Within rev-vdW-DF2, the decomposition of N(CH3)2* to CH3NCH2* + H* over silicon-terminated NbSi2(10-12) with preadsorbed carbon (5.9 atoms/nm²) (cell cross-section 1.53 nm^2) (remark: this method missed its lab check on clean surfaces' barriers; the surface itself rearranges; the layer rearranges into a lower form than its reference; the layer has a lower arrangement that the search missed; counts from the reactant's rearranged layer; the top may be too high, as its layer is in a higher form than the reactant's; the search may have missed a lower arrangement of the layer; the layer is metastable; a lower path, on which other bonds change too, may exist; the barrier may be too low, as DFT didn't follow the whole path) is found to have an activation energy from the adsorbed reactant of 1.37 eV.